Formula; Case; Method; Remark; log10 of the backward rate constant (s⁻¹) at 250 °C; log10 of the reaction probability per impingement at T = 250 °C
bare W(110); "reaction HfCl4 → HfCl3* + Cl* at a full inhibitor layer of isopropanol (bound by iPrOH → C3H7O* + ½ H2; 4.0 per nm²), less one molecule per cell,, 1.48 nm² cell, gas at 10 Pa"; transition-state theory on rev-vdW-DF2//r2SCAN+rVV10; "not checked against measurements; an unconfirmed saddle; with estimated vibrations"; 12.2; 0.0